DFT results

* monoclinic HfO₂(-111) hydroxylated to 2.3 bridged and 2.3 terminal OH groups/nm², N atom (in C6H16HfN2; bonded to 2 C and Hf, and to Hf of the surface) of the adsorbed product of the step O-H* + O-Hf(NEtMe)3* → (O)2Hf(NEtMe)2* + HNEtMe (earlier: Hf(NEtMe)4 binds at O-H and loses NEtMe as HNEtMe), coverage 0.76 per nm²: r²SCAN ΔSCF on r²SCAN+rVV10 geometries (remark: its lab check passed, but had no case like this; the product may have lower forms) binding energy E_b of the nitrogen 1s level with respect to the vacuum level of the surface without adsorbates (calibrated to one measured line) 402.52 eV
* sinoite (Si₂N₂O), C_N-P_Si pair, charge 0, atom: P with 1 O at 1.60 Å, 1 C at 1.65 Å and 2 N at 1.67 to 1.68 Å, part of the defect: r²SCAN ΔSCF (remark: such values missed their lab check, which had only other elements) P 2p XPS chemical shift vs. P on the Si site (q = +1) -1.89 eV, initial-state term of ΔE_B(P 2p) (reference: P on the Si site, defect charge +1) -1.75 eV, core-hole screening contribution to the P 2p binding-energy shift with respect to substitutional P_Si with charge +1 -0.14 eV
* gas-phase reaction TeEt2 → TeEt + Et: PBE0-D3(BJ) bond dissociation enthalpy, ΔH_298 209.5 kJ mol⁻¹, reaction entropy change at 298 K, 1 bar 188 J/(mol K)
* Rh₈₀B₂₀ with an amorphous structure, melt-quenched, atoms at rest: LDA + Kubo-Greenwood on PBEsol geometries (remark: the same calculation in r2SCAN missed its lab check on glasses; a learned potential made the glass) residual (temperature-independent) part of the resistivity 76.2 micro-ohm cm